DFT results

[LDA] PtCo4Al5 (P4/m): net magnetization = 0.10 Bohr magnetons per atom
[TM] CrWN2 (Cm), -2.25% biaxial strain in the (001) plane, other dimensions held: net magnetization = 0.00 Bohr magnetons per atom
[optPBE-vdW] NiAg3 (P4/nmm): net magnetization = 0.09 Bohr magnetons per atom
[r²SCAN] MgNi2Ga (Fm-3m), on the lattice of MgPd2Ga (remark: doubtful): net magnetization = 0.19 Bohr magnetons per atom
[PBEsol] Fe7TlN2 (P4/mmm): net magnetization = 1.24 Bohr magnetons per atom
[r²SCAN] Co2FeGa (Fm-3m): net magnetization = 1.29 Bohr magnetons per atom; vs expt.: saturation moment per atom 1.29 μB (at 4.2 or 5 K)
[AM05] HfMn2Hg3 (P4/mmm): net magnetization = 0.00 Bohr magnetons per atom
[r²SCAN] Mn4PAs3 (Pm), +3.6% uniaxial strain along [001]: net magnetization = 1.07 Bohr magnetons per atom
[PBEsol] TiNiPb (F-43m), on the lattice of TiPtPb: net magnetization = 0.00 Bohr magnetons per atom
[HSE06] U2PN2 (P-3m1): net magnetization = 0.60 Bohr magnetons per atom
[AM05] CrGaB2O6 (R-3), spins up-up-down: net magnetization = 0.10 Bohr magnetons per atom
[BEEF-vdW] Eu4PdCuZn2 (P-6m2): net magnetization = 3.79 Bohr magnetons per atom
[PBEsol] Mg2NiGaO6 (R3), +1% biaxial strain in the (0001) plane: net magnetization = 0.10 Bohr magnetons per atom
[PBEsol] Ca2Co2N3 (C2/m): net magnetization = 0.00 Bohr magnetons per atom
[vdW-DF] CoAu2Pd (P4/mmm): net magnetization = 0.49 Bohr magnetons per atom
[r2SCAN+D3(BJ)] OsF6 (R-3): net magnetization = 0.29 Bohr magnetons per atom